Computed values

rhombohedral CN2OZr6 [R3, #146] / r²SCAN / interband part of Im ε(ω) at a photon energy of 3 eV 11 / interband part of Im ε(ω) at a photon energy of 5 eV 8.9
cubic AgPt2Se4 [Fd-3m, #227] / r²SCAN / interband part of Im ε(ω) at a photon energy of 3 eV 11 / interband part of Im ε(ω) at a photon energy of 5 eV 4.6
tetragonal Ga4Rh3Y2Zn [P-4m2, #115] / r²SCAN / interband part of Im ε(ω) at a photon energy of 3 eV 9.4 / interband part of Im ε(ω) at a photon energy of 5 eV 6.9
monoclinic Ag4In5 [C2/m, #12] / r²SCAN / interband part of Im ε(ω) at a photon energy of 3 eV 6.1 / interband part of Im ε(ω) at a photon energy of 5 eV 2.1
C15 Ru2Sm / r²SCAN / interband part of Im ε(ω) at a photon energy of 0.5 eV 89 / interband part of Im ε(ω) at a photon energy of 0.75 eV 69 / interband part of Im ε(ω) at a photon energy of 1 eV 60 / interband part of Im ε(ω) at a photon energy of 1.25 eV 55 / interband part of Im ε(ω) at a photon energy of 1.5 eV 64 / interband part of Im ε(ω) at a photon energy of 2 eV 37
tetragonal CuRh3Y4 [P4/mmm, #123] / r²SCAN / interband part of Im ε(ω) at a photon energy of 3 eV 9.9 / interband part of Im ε(ω) at a photon energy of 5 eV 9.2
monoclinic AgGa4Sn [C2/m, #12] / r²SCAN / interband part of Im ε(ω) at a photon energy of 3 eV 9.8 / interband part of Im ε(ω) at a photon energy of 5 eV 3.0
tetragonal CaGe3Ru [I4mm, #107] / r²SCAN / interband part of Im ε(ω) at a photon energy of 3 eV 12 / interband part of Im ε(ω) at a photon energy of 5 eV 10
In2SnAs3 [Imm2] / r2SCAN+rVV10 / interband part of Im ε(ω) at a photon energy of 3 eV 10 / interband part of Im ε(ω) at a photon energy of 5 eV 10
trigonal S2SnTi [P3m1, #156] / r2SCAN+rVV10 / interband part of Im ε(ω) at a photon energy of 3 eV 6.9 / interband part of Im ε(ω) at a photon energy of 5 eV 9.5
Ca2Pd3CuGe4 [P-4m2] / r²SCAN / interband part of Im ε(ω) at a photon energy of 0.5 eV 73 / interband part of Im ε(ω) at a photon energy of 0.75 eV 46 / interband part of Im ε(ω) at a photon energy of 1 eV 29 / interband part of Im ε(ω) at a photon energy of 1.25 eV 23 / interband part of Im ε(ω) at a photon energy of 1.5 eV 19 / interband part of Im ε(ω) at a photon energy of 2 eV 8.8
Ra2SrN2 [P-3m1] / r2SCAN+rVV10 / interband part of Im ε(ω) at a photon energy of 0.5 eV 3.3 / interband part of Im ε(ω) at a photon energy of 0.75 eV 4.6 / interband part of Im ε(ω) at a photon energy of 1 eV 7.6 / interband part of Im ε(ω) at a photon energy of 1.25 eV 8.8 / interband part of Im ε(ω) at a photon energy of 1.5 eV 14 / interband part of Im ε(ω) at a photon energy of 2 eV 8.5
tetragonal Ni5SbSi [P4/mmm, #123] / r²SCAN / interband part of Im ε(ω) at a photon energy of 0.5 eV 54 / interband part of Im ε(ω) at a photon energy of 0.75 eV 65 / interband part of Im ε(ω) at a photon energy of 1 eV 50 / interband part of Im ε(ω) at a photon energy of 1.25 eV 35 / interband part of Im ε(ω) at a photon energy of 1.5 eV 28 / interband part of Im ε(ω) at a photon energy of 2 eV 15
orthorhombic NbO4Ti [Cmmm, #65] / r2SCAN+U / interband part of Im ε(ω) at a photon energy of 3 eV 0.01 / interband part of Im ε(ω) at a photon energy of 5 eV 7.8
hexagonal BaLaTe2 [P63/mmc, #194] / r2SCAN+rVV10 / interband part of Im ε(ω) at a photon energy of 0.5 eV 15 / interband part of Im ε(ω) at a photon energy of 0.75 eV 4.2 / interband part of Im ε(ω) at a photon energy of 1 eV 3.6 / interband part of Im ε(ω) at a photon energy of 1.25 eV 2.8 / interband part of Im ε(ω) at a photon energy of 1.5 eV 2.6 / interband part of Im ε(ω) at a photon energy of 2 eV 1.6
CrIrBe4 [F-43m] / r²SCAN / interband part of Im ε(ω) at a photon energy of 0.5 eV 12 / interband part of Im ε(ω) at a photon energy of 0.75 eV 18 / interband part of Im ε(ω) at a photon energy of 1 eV 17 / interband part of Im ε(ω) at a photon energy of 1.25 eV 13 / interband part of Im ε(ω) at a photon energy of 1.5 eV 16 / interband part of Im ε(ω) at a photon energy of 2 eV 16